{"compound": "amorphous InGaZnO4 (a-InGaZnO4)", "system": "O atom (bonded to 2 Ga and 1 Zn; 3.40 Å from the defect) at an O vacancy holding one H (charge -1; as H on metal; the missing O was bonded to 2 In, 1 Ga and 1 Zn; nearest metals Zn at 1.6 Å, Ga at 2.2 Å, In at 2.4 Å, Ga at 3.1 Å and In at 3.3 Å)", "method": "LAK on r2SCAN geometries", "remark": "such values missed their lab check; a learned potential made the glass; metals trap two of the electrons, and in HSE06 such forms are almost never as stable as charge +1", "¹⁷O quadrupole coupling C_Q (eQV_zz/h) [MHz]": 3.63}
{"compound": "amorphous phase of In-Ga-Zn-O with 3:2:1 cation stoichiometry", "system": "In atom (bonded to 4 O; to 5 O without the defect; 3.04 Å from the defect) at an O vacancy holding two H (charge 0; as two H on metals; the missing O was bonded to 2 In, 1 Ga and 1 Zn; nearest metals Zn at 1.9 Å, Ga at 2.1 Å, In at 2.5 Å, In at 3.1 Å and In at 3.6 Å)", "method": "r2SCAN", "remark": "such values missed their lab check, which had only other elements; a learned potential made the glass; the sign means little, as η is near 1", "¹¹⁵In quadrupolar coupling constant C_Q [MHz]": 198, "EFG asymmetry parameter η": 0.98}